Calculated properties

formula & space group & system & experiment & functional & remark & result \\
\hline
high-temperature tetragonal NbO₅P & - & Zr on the Nb site, 1 out of 4 & - & PBE & - & net spin magnetization integrated over the cell 0.926 Bohr magnetons; highest spin moment of any atom 0.346 Bohr magnetons \\
AlSb & F-43m & (110) surface, 10.9 Å film & electron affinity 3.65 eV (single crystal, (110) face, photoelectric threshold minus gap) & PBEsol & - & electron affinity 4.4 eV \\
ZrPtP2F2 & Pm & sheet, 2 layers & - & PBE+D3(BJ) & - & mean nearest-neighbour (NN) spacing 2.155 Å; thickness excluding van der Waals radii 10.99 Å \\
C₃Si₅Sn₂ & Cm & - & - & PBE & - & density 4.190 g/cm³; mean nearest-neighbour (NN) spacing 2.063 Å; unit-cell parameter a 10.32 Å; b-axis length 3.076 Å; unit cell dimension c 10.94 Å; lattice parameter β (conventional cell) 109.1 deg \\
ordered InSe₀.₅S₀.₅ & P-6m2 & - & - & PBE+D3(BJ) & - & elastic constant C13 13.66 GPa; elastic constant C33 37.58 GPa; elastic constant C44 11.52 GPa \\
orthorhombic PdSe₂ & Pbca & neutral Cu in an interstitial position, supercell size: 24 atoms, chemical potential limit: Se-rich & - & r²SCAN & doubtful: it includes the strain energy of another functional's geometry & E_form 0.8 eV \\
rutile MoO₂(001) & - & 6.7 Å thin film & - & PBEsol & - & mean density of states in a window of roughly ±0.2 eV centred on E_F 0.240 states/eV per atom \\
BiS₄Ta & Cm & neutral Ta vacancy, cell size N_atoms = 36 & - & r2SCAN+D3(BJ)-ATM & - & mean density of states in a window of roughly ±0.4 eV centred on E_F 0.190 states/eV per atom \\
trigonal BaSi₂ & - & La on the Ba site, 1 out of 9 & - & PBEsol & - & mean density of states in a window of roughly ±0.4 eV centred on E_F 0.346 states/eV per atom \\
CsLi2Cl3 & Cmcm & Cd substituting for Li, 1 in 8 & - & AM05 & - & net spin magnetization integrated over the cell 1 Bohr magnetons; highest spin moment of any atom 0.277 Bohr magnetons \\
ordered K₂Se₂.₅S₀.₅ & Cm & - & - & r2SCAN+D3(BJ) & - & largest normal-mode wavenumber at the simulation cell's Brillouin-zone center 346.7 cm^-1; energy of mixing ΔE_mix (reference states: K₂S₃ and K₂Se₃, both in space group Cmc21) 17.00 meV/atom \\
ordered ScIn₀.₅Al₀.₅O₃ & R3 & - & - & PBE & - & enthalpy of formation -2.9 eV atom⁻¹ \\
ordered Cd₀.₅Zn₀.₅Cl₂ & C2/m & freestanding sheet, thickness 1 layer & - & PBE+D3 & doubtful: it includes the strain energy of another functional's geometry & enthalpy of formation -1.1 eV atom⁻¹ \\
ordered Zr₀.₅Ti₀.₅Si₂ & F222 & W on the Ti site, with 25% tungsten & - & LDA & - & mean density of states in a window of roughly ±0.4 eV centred on E_F 0.295 states/eV per atom \\
Cl₃HRb₄(110) & P4/mmm & 9.7 Å thin film & - & PBE0@PBE & - & calculated smallest direct gap 4.699 eV \\
Ba2Pd7Hg3O14 & C2/m & - & - & PBE & - & mean density of states in a window of roughly ±0.4 eV centred on E_F 0.185 states/eV per atom \\
Mg₂O₃Zn & P-6m2 & Cu on the Mg site (site 2 of 3), with 25% copper & - & HSE06 & - & calculated E_LUMO − E_HOMO 1.631 eV; net spin magnetization integrated over the cell 1 Bohr magnetons; highest spin moment of any atom 0.750 Bohr magnetons \\
alpha-quartz O₂Si(0001) & P3₂21 & 11.0 Å thin film & O2Si (amorphous): ionisation energy 9.4 eV & PBE & - & E_vac − E_VBM 8.4 eV \\
Bi₃Mg₂O₁₂Sb & Cmm2 & - & - & r²SCAN & - & K_0 152 GPa \\
BaFe₂S₃(110) & Cmcm & 13.2 Å thin film & - & PBEsol & doubtful & mean nearest-neighbour (NN) spacing 2.309 Å; slab thickness between the outermost nuclei 12.05 Å; shortest interatomic distance 2.134 Å \\
Al₅Cd(001) & P2/m & 14.4 Å thin film & - & PBE & - & workfunction 4.0 eV \\
F₆HfLi₂ & P-31m & - & - & WC & - & calculated smallest direct gap 7.333 eV \\
GeSe₂(110) & I-42d & 12.8 Å thin film & bulk GeSe2 (amorphous): optical gap 2.1 eV (298 K) & HSE06 & - & calculated band gap E_g 2.4 eV \\
MoReS₄ & Pm & freestanding sheet, 2L & - & r2SCAN+D3(BJ)-ATM & - & energy of cleavage 0.3 J/m^2 \\